Calculated properties

TeO2 (Pbca), (106) surface by r2SCAN+rVV10 -> surface energy per unit area 0.38 J/m²
Ta3VRe4 (Im-3m) by r2SCAN meta-GGA -> calculated density 17.80 g/cc, decomposition energy ΔE_d (compound minus competing phases) 43 meV per atom, cohesion energy 7.68 eV atom⁻¹, DOS at E_F 0.24 per eV per atom
lithium molybdenum oxide (Li3MoO4) (Pc) by r2SCAN+U -> volume per atom 9.2 Å3/atom
Bi2O2(TeO3) (Cm) by r2SCAN meta-GGA -> rigidity modulus 31 GPa, Young's modulus 78 GPa